## H interstitial in amorphous In-Zn-O (In:Zn = 2:1), 168-atom supercell, sample 3, E_F at the CBM, referenced to ½H2
HSE06 results
remark: a learned potential made the glass; the activation energy is too high, to judge by measurements
lowest formation energy plus long-range migration barrier (charge +1): -0.26 eV

## interstitial H atom in amorphous InGaSnZnO of composition In:Ga:Sn:Zn = 2:1:1:2, 145-atom supercell, sample 6, E_F at the CBM, referenced to ½H2
DD-PBE0 results
remark: a learned potential made the glass; the activation energy is too high, to judge by measurements on In-Ga-Zn oxides
lowest formation energy plus long-range migration barrier (charge +1): 0.47 eV

## interstitial H in amorphous In-Ga-Zn oxide (In:Ga:Zn = 1:1:4), mean over samples, Fermi level at the conduction band minimum, against ½H2
HSE06 (relaxed in HSE06) results
remark: a learned potential made the glass; the activation energy is too high, to judge by measurements
lowest formation energy plus long-range migration barrier (charge +1): 0.26 eV

## H interstitial in 3:1:2 (In:Si:Zn) amorphous In-Si-Zn oxide, 145-atom supercell, sample 3, E_F at the CBM, referenced to ½H2
HSE06 (relaxed in HSE06) results
remark: a learned potential made the glass; the activation energy is too high, to judge by measurements on In-Ga-Zn oxides
lowest formation energy plus long-range migration barrier (charge +1): 0.25 eV